According to hybrid DFT (HSE06), an interstitial potassium atom in ZnInGaO4 (indium gallium zinc oxide) (space group R3m) has a d_min(K–O), q = +1 of 2.27 angstrom.